Within LAK, ordered Sn₀.₅Ge₀.₅O (P4mm) is found to have a calculated minimum vertical band gap of 2.361 eV.